## the aqueous cleavage of the Si-N bond of Si(NH2)2(OH)-NHSiH3 (a cluster model of silicon nitride) by F⁻ with NH4⁺, 3 further explicit waters, etchant at 1 mol/L, its parts already together, associative path
ωB97M-V/SMD//B3LYP-D4 results
remark: this method missed its lab check
ΔG of adduct intermediate IM4 with respect to the separate reactants at 25 °C: 16.6 kJ/mol
G_rel of the 5th TS (Si-N bond scission, T = 25 °C, referenced to separated reactants): 24.2 kJ/mol
Gibbs free energy change from the separated reactants to the product complex at 25 °C: -34.8 kJ/mol